Calculated properties

| crystal | symmetry | system | theory | remark | result |
|---|---|---|---|---|---|
| bare monoclinic HfO2(-111) | - | surface Hf atom (bonded to 6 O, and to S of the adsorbate; 1.3 Å below the adsorbate-free surface's top heavy atom) beside reacted MeSH (split into CH3S (on Hf) and H (on O)), coverage 0.76 per nm² | r²SCAN on r²SCAN+rVV10 geometries | other products may be lower | Bader charge of Hf (ground state) 2.58 e; Bader charge of Hf (with the core hole, counting its charge) 2.66 e |
| single Hf atom on freestanding monolayer 1H-WSe2 with an O_Se substitutional defect in the upper face | - | where it lands from above | r²SCAN+rVV10 | - | Bader charge of Hf 1.54 e; Hirshfeld moment of Hf 0.57 μB; net spin moment 2 μB; shortest Hf-O distance 1.90 Å; shortest Hf-Se distance 2.63 Å; shortest Hf-W distance 2.65 Å |
| a-HfO2 between two TaN(001) contacts (4.8 extra O/nm²) | - | Hf atom (bonded to 5 O at 2.00 to 2.29 Å and 1 N at 2.12 Å; bonded to the added N; 3.5 Å into the amorphous HfO2 from the electrode's outer plane) at interstitial N (1.6 Å into the amorphous HfO2 from the electrode's outer plane) in a stack | r2SCAN | one small model of the interface; the stack has a lower, rebuilt form; includes a wider rearrangement of the stack | Bader charge of Hf (ground state) 2.65 e; gain of electrons on the atom with a core hole (in the bands within about 1 eV of the Fermi level) 0.28 |
| AlN | - | Ga_Al-Hf_Al complex, charge +1, atom: Hf with 5 N at 2.02 to 2.91 Å, part of the defect | r2SCAN | - | Bader charge of Hf (ground state) 2.25 e |
| AlRu | Pm-3m | Hf_Ru | r2SCAN | - | Bader charge of Hf 1.32 e; magnetic moment of Hf 0 μB; relaxation volume 9.9 Å³; shortest Hf-Al distance 2.79 Å; shortest Hf-Ru distance 2.85 Å |